First-principles data

DFT-r2SCAN run on (10-10) potassium bismuth disulfide surface (space group #164), t_film = 3.5 Å finished: work function Φ = 5.1 eV
BEEF-vdW run on Ba8Rh3Ag (space group #166), neutral vacancy on the Ba sublattice (next to 1 Ag and 2 Rh), 24-atom host supercell, chemical potentials taken from the elemental phases (remark: doubtful: it includes the strain energy of another functional's geometry) finished: ΔEf = 1.4 eV
PET-OMat-S (machine-learned potential) run on AlB2-type zirconium boride (space group #191), Ga at the Zr position, substitution level 1/8 finished: substitution energy = 5.2 eV
DFT-PBEsol run on Cu2HgSnS4 (space group I-42m), As substituting for Cu, 1 in 8 finished: substitution energy = 2.3 eV
DFT-r2SCAN run on BaScAuTe3 (space group Cmcm), S substituting for Te (3-fold site), 1 in 18 finished: substitution energy = -0.6 eV
DFT-HSE06 run on Ti7CN6 (space group #12), neutral vacancy on the N sublattice (site 1 of 3), 42-atom host supercell, chemical potentials taken from the elemental phases (remark: doubtful: it includes the strain energy of another functional's geometry) finished: ΔEf = 2.7 eV
vdW-DF-cx run on SrMg4Ge3 (space group P4/mmm), neutral Ge vacancy (8-fold site), 32-atom cell, from the pure elements (remark: doubtful: it includes the strain energy of another functional's geometry) finished: ΔEf = 2.1 eV
AM05 run on TiNiAl3 (space group #63) finished: calculated band-gap energy = 0.0 eV
MACE-MPA-0 (machine-learned potential) run on Pt2Pd7 (space group P-31m), (11-20) surface, 4.8 Å film finished: surface energy per unit area = 1.6 J/m^2
MACE-MPA-0 (machine-learned potential) run on BaZrNb2O8 (space group P-3m1) finished: lowest optical phonon frequency at Γ (imaginary shown as negative) = -50.45 1/cm
DFT-HSE06 run on Ti4AlSb (space group C2/m), (110) surface, 3.4 Å film finished: work function Φ = 3.0 eV
PET-OMAD-S (machine-learned potential) run on BaMgH4 (space group Cmcm) finished: ΔEf = -0.4 eV per atom